First-principles data

We ran r²SCAN+rVV10 on Ba3YBi3 (Cmce, orthorhombic) and found that its ΔE_f is -1.10 eV/atom. When KNaB2Te2O10 (Pna21, orthorhombic) is calculated with r2SCAN, the ΔE_f is -1.77 eV/atom. When B9C2N9 (R3m) is calculated with r2SCAN, the ΔE_f is -1.12 eV/atom. We ran r2SCAN on Co2N (Pnnm, orthorhombic) and found that its ΔE_f is 0.19 eV/atom. We ran r2SCAN on TlP (F-43m, cubic) and found that its ΔE_f is 0.14 eV/atom. We ran PBEsol on Ni3GaSi5 (Imm2, orthorhombic) and found that its ΔE_f is -0.46 eV/atom. We ran r2SCAN on LBO (LiB3O5) (Pna21, orthorhombic) and found that its ΔE_f is -2.59 eV/atom. Experiment gives it a formation enthalpy of -1113.7 kcal/mol for Li2B6O10 (polycrystal, 298 K, solution calorimetry). When V5O12 (C2) is calculated with r²SCAN+U, the ΔE_f is -2.28 eV/atom. When Cs2BeI4 (C2/m) is calculated with r²SCAN+rVV10, the ΔE_f is -1.32 eV/atom. When Lu3CuGeS7 (P63, hexagonal) is calculated with r2SCAN, the ΔE_f is -1.58 eV/atom. We ran r²SCAN+rVV10 on Cd2Co(BF4)2F6 (P-3, trigonal) and found that its ΔE_f is -2.60 eV/atom. When Li3Al3Sb2Te2Br2 (P-4m2, tetragonal) is calculated with r²SCAN+rVV10, the ΔE_f is -0.92 eV/atom. We ran r²SCAN+rVV10 on Hf8Tl3Pb3B4Bi2 (Pmm2, orthorhombic) (spin polarization neglected) and found that its ΔE_f is -0.46 eV/atom. When ScGaB (P-3m1, trigonal) is calculated with r2SCAN, the ΔE_f is -0.55 eV/atom. We ran r2SCAN on Ba6Ga10Al2O23(O2) (P1) and found that its ΔE_f is -2.51 eV/atom. When Nb2O5 (Pmmn, orthorhombic) is calculated with HSE06, the ΔE_f is -2.75 eV/atom. Experiment gives Nb2O5 (phase not stated) a formation enthalpy of -454 kcal/mol, or -2.81 eV/atom (298 K). When GdDy3Ni4 (Pm, monoclinic) is calculated with r2SCAN, the ΔE_f is -0.40 eV/atom. We ran HSE06 on Sr3Y(BO3)3 (R-3) and found that its ΔE_f is -3.04 eV/atom. We ran PBEsol on RbLiGaSbTeO8 (P-4) and found that its ΔE_f is -1.57 eV/atom. When NbNCl2 (C2/m, monoclinic) is calculated with r²SCAN+rVV10, the ΔE_f is -1.41 eV/atom. When PdAuBi3 (Pm, monoclinic) is calculated with r²SCAN+rVV10, the ΔE_f is -0.09 eV/atom. When Pd3Bi2S2 (I213, cubic) is calculated with r2SCAN, the ΔE_f is -0.39 eV/atom. When Mg2Al2S5 (P-3m1) is calculated with HSE06, the ΔE_f is -1.38 eV/atom. We ran r2SCAN on NiCoTe4 (P2/m, monoclinic) and found that its ΔE_f is -0.18 eV/atom.